Calculated properties

reaction MoH2Cp2* + H* → MoH2(Cp)* + CpH* on Mo(110) by rev-vdW-DF2 (remark: this method missed its lab check; an adsorbate's ring lies on the surface, and has nearly left its metal; the saddle is only one stage's, and another may be higher; the barrier may be far too high, as the path may not begin at the reactant's lowest pose; DFT didn't follow the whole path) → activation barrier from reactants adsorbed at infinite separation 1.10 eV
reaction IrF2* + H* → IrF* + HF* on Si-terminated IrSi(011) (axes b < a < c) precovered with 10.2 F per nm², 1.57 nm² surface supercell by optB88-vdW//rev-vdW-DF2 (remark: the same calculation in rev-vdW-DF2 missed its lab check on clean surfaces' barriers; the surface itself rearranges; the layer rearranges into a lower form than its reference; an adsorbed state may be short-lived; the layer has a lower arrangement that the search missed; the search may have missed a lower arrangement of the layer; may include a further rebuilding of the surface) → activation barrier from reactants adsorbed at infinite separation 0.77 eV
surface step TiBr₄* + H* → TiBr₃* + HBr* on the Si-terminated (111) surface of C54 TiSi₂ with 17.6 pre-adsorbed H per nm², 1.36 nm² surface supercell by optB88-vdW//rev-vdW-DF2 (remark: the same calculation in rev-vdW-DF2 missed its lab check on clean surfaces' barriers; the surface itself rearranges; an adsorbed state may be short-lived; the layer has a lower arrangement that the search missed; the barrier may be too high, as the path starts above the reactants' lowest state; the layer rearranges into a higher form than its reference, and a lower one may exist; the search may have missed a lower arrangement of the layer; may include a further rebuilding of the surface; the path's real top is probably higher; only an estimate, as no saddle converged) → activation barrier from reactants adsorbed at infinite separation 2.37 eV
reaction hfac* + HI* → Hhfac* + I* on Cu(111), Hhfac: hexafluoroacetylacetone (enol), hfac: hexafluoroacetylacetonate by rev-vdW-DF2 (remark: this method missed its lab check; the path may rise further; only an estimate, as no saddle converged) → activation barrier from reactants adsorbed at infinite separation 0.15 eV
HfI₄* + H* → HfI₃* + HI* on the Si-terminated HfSi(210) surface (b < c < a) by rev-vdW-DF2 (remark: this method missed its lab check) → activation barrier from reactants adsorbed at infinite separation 1.98 eV
reaction Rh(MeCp)(chd)* + O* → Rh(chd)* + cyclo[C(CH3)(O)CHCHCHCH]* on Rh(100), chd: 1,3-cyclohexadiene by RPBE//rev-vdW-DF2 (remark: an adsorbed state has a lower form, perhaps behind a barrier; the path may rise further; only an estimate, as no saddle converged) → activation barrier from reactants adsorbed at infinite separation 0.48 eV
reaction Zr(N(CH3)2)3(Cp)* + H* → Zr(N(CH3)2)3* + CpH* on Al-terminated D023-ZrAl3(110) by r²SCAN+rVV10//rev-vdW-DF2 (remark: the same calculation in rev-vdW-DF2 missed its lab check; a lower path, on which other bonds change too, may exist; a lower minimum lies just before the saddle) → activation barrier from reactants adsorbed at infinite separation 1.34 eV
elementary step MoBr₄* + H* → MoBr₃* + HBr* on hexagonal MoSi₂(101̄1) with Si termination by RPBE//rev-vdW-DF2 (remark: the surface itself rearranges; only an estimate, as no saddle converged; further bonds break past the saddle) → activation barrier from reactants adsorbed at infinite separation 1.49 eV
Pt(cod)* + O* ⟶ Pt* + cyclo[CH(O)CH₂CH₂CHCHCH₂CH₂CH]* over platinum(111), cod: 1,5-cyclooctadiene by r²SCAN+rVV10//rev-vdW-DF2 (remark: the same calculation in rev-vdW-DF2 missed its lab check; the saddle is only one stage's, and another may be higher; DFT didn't follow the whole path) → activation barrier from reactants adsorbed at infinite separation 2.56 eV
surface reaction Al(CH₃)₃(ads) + WBr₅(ads) → Al(CH₃)₃Br(ads) + WBr₄(ads) on W(110) by RPBE//rev-vdW-DF2 (remark: only an estimate, as no saddle converged; the top lies below the separated reactants or products) → activation barrier from reactants adsorbed at infinite separation -0.21 eV
Ni(CH₂CHCH₂)* + O* -> Ni* + CH₂CHCH₂O* on nickel(111) by rev-vdW-DF2 (remark: this method missed its lab check; only an estimate, as no saddle converged) → activation barrier from reactants adsorbed at infinite separation 1.52 eV
the reaction Al(CH3)2Cl2* + Cu* → Al(CH3)Cl2* + Cu(CH3)* on Al/Cu-terminated θ-CuAl2(101) by optB88-vdW//rev-vdW-DF2 (remark: the same calculation in rev-vdW-DF2 missed its lab check; a lower path, on which other bonds change too, may exist) → activation barrier from reactants adsorbed at infinite separation 1.13 eV
reaction CoCl2* + Si* → CoCl* + SiCl* on Co/Si-terminated CoSi(100) precovered with 13.7 Si per nm², 1.17 nm² surface supercell by rev-vdW-DF2 (remark: this method missed its lab check on clean surfaces' barriers; it may split as it lands; the surface itself rearranges; the barrier may be too high, as the path starts above the reactants' lowest state; a lower path, on which other bonds change too, may exist; the path may rise further; the barrier may be too low, as DFT didn't follow the whole path; only an estimate, as no saddle converged) → activation barrier from reactants adsorbed at infinite separation 1.23 eV
conversion of Al(C₂H₅)* + H* to Al* + C₂H₆* over NiAl(100) with Al termination by rev-vdW-DF2 (remark: this method missed its lab check) → activation barrier from reactants adsorbed at infinite separation 1.77 eV
reaction Ir(CH2CHCHCH2)(Cp)* + H* → Ir(CH2CHCHCH2)* + CpH* on Ir(100) by rev-vdW-DF2 (remark: this method missed its lab check; the path may rise further; only an estimate, as no saddle converged) → activation barrier from reactants adsorbed at infinite separation 0.75 eV
the reaction NH3* + Br* → NH2* + HBr* on Sc/Si-terminated ScSi(010) (axes c < a < b) by r²SCAN+rVV10//rev-vdW-DF2 (remark: the same calculation in rev-vdW-DF2 missed its lab check; a lower minimum lies just before the saddle) → activation barrier from reactants adsorbed at infinite separation 2.70 eV
reaction Ru(Me-amd)2(CO)2* + O* → Ru(CH3NC(CH3)NCH2)(Me-amd)(CO)2* + OH* on Ru(10-15) precovered with 5.9 O per nm², 1.69 nm² cell, Me-amd: N,N'-dimethylacetamidinate by optB88-vdW//rev-vdW-DF2 (remark: the same calculation in rev-vdW-DF2 missed its lab check on clean surfaces' barriers; the layer rearranges into a higher form than its reference, and a lower one may exist; the search may have missed a lower arrangement of the layer) → activation barrier from reactants adsorbed at infinite separation 1.75 eV
the reaction Hf(NH2)Cp2Cl* + H* → Hf(NH2)Cp2* + HCl* on Hf/N-terminated HfN(100) by rev-vdW-DF2 (remark: this method missed its lab check; the path may rise further; the barrier may be far too high, as the path may not begin at the reactant's lowest pose; only an estimate, as no saddle converged; a reactant or product has no intact minimum) → activation barrier from reactants adsorbed at infinite separation 3.93 eV
reaction CuI* + Al* → AlI* + Cu* on Al/Cu-terminated η2-CuAl(001) (axes b < c < a) by r²SCAN+rVV10//rev-vdW-DF2 (remark: the same calculation in rev-vdW-DF2 missed its lab check) → activation barrier from reactants adsorbed at infinite separation 0.80 eV
H₂* + O* → OH* + H* step on the Al/Ru-terminated (110) facet of RuAl by optB88-vdW//rev-vdW-DF2 (remark: the same calculation in rev-vdW-DF2 missed its lab check; DFT didn't follow the whole path) → activation barrier from reactants adsorbed at infinite separation 1.35 eV
reaction NiCl2* + SiH3* → NiCl* + SiH3Cl* on Ni/Si-terminated NiSi(010) (axes b < a < c) by rev-vdW-DF2 (remark: this method missed its lab check; a pose with a barely broken bond is lower) → activation barrier from reactants adsorbed at infinite separation 0.38 eV